{"compound": "gaseous BiI2", "system": "name: bismuth diiodide", "method": "ωB97X-D3(BJ)", "center–ligand internuclear distance R(Bi–I) [Å]": 2.723, "θ_I-Bi-I [deg]": 99}